BaSrZnGa (R3m) by WC → density of states within about 0.2 eV of the Fermi energy 1.079 states/eV per atom, mean Fermi velocity ⟨vF⟩ 2.267 10⁵ m/s
TaWMo2 (Cmmm, orthorhombic) by DFT-HSE06 → density of states within about 0.2 eV of the Fermi energy 0.348 states/eV per atom, mean Fermi velocity ⟨vF⟩ 7.512 10⁵ m/s
Sn4SiGe3 (Pmm2, orthorhombic), sheared by +6.75% between the [001] and [100] axes by DFT-PBEsol → density of states within about 0.2 eV of the Fermi energy 0.136 states/eV per atom, E_strained − E_unstrained 13.30 meV per atom, σ_shear 2.220 GPa
La3YBi4 (Cmmm) by optB88-vdW → density of states within about 0.2 eV of the Fermi energy 0.129 states/eV per atom
LaRuGe (P6_3/mmc, hexagonal) by MS1 → density of states within about 0.2 eV of the Fermi energy 0.706 states/eV per atom
HfMoSi2C4 (P3m1, trigonal) by HISS → density of states within about 0.2 eV of the Fermi energy 0.241 states/eV per atom
Ta2ZnC (R3m, rhombohedral) by DFT-PBEsol → density of states within about 0.2 eV of the Fermi energy 0.360 states/eV per atom, mean Fermi velocity ⟨vF⟩ 3.045 10⁵ m/s
TaNb3V2C3 (P3m1) by DFT-PBEsol → density of states within about 0.2 eV of the Fermi energy 0.521 states/eV per atom
Co2PdSn4 (R-3m), +2.25% biaxial strain in the (0001) plane, other dimensions held by DFT-r2SCAN → density of states within about 0.2 eV of the Fermi energy 0.631 states/eV per atom, E_strained − E_unstrained 14.86 meV per atom, direction-averaged in-plane stress σip (positive for tension) 5.276 GPa
PtNiGe2 (Pmc21) by r2SCAN+rVV10 → density of states within about 0.2 eV of the Fermi energy 0.281 states/eV per atom
Co2ZrGe2 (I4/mmm, tetragonal), under biaxial strain of +1.6% in the (110) plane, other dimensions fixed by HSE03 → density of states within about 0.2 eV of the Fermi energy 0.371 states/eV per atom, E_strained − E_unstrained 9.608 meV per atom, direction-averaged in-plane stress σip (positive for tension) 6.436 GPa
Ti2Rh (I4/mmm, tetragonal), under biaxial strain of +1% in the (100) plane by DFT-PBEsol → density of states within about 0.2 eV of the Fermi energy 0.491 states/eV per atom, mean Fermi velocity ⟨vF⟩ 3.999 10⁵ m/s, E_strained − E_unstrained 2.778 meV per atom, direction-averaged in-plane stress σip (positive for tension) 2.971 GPa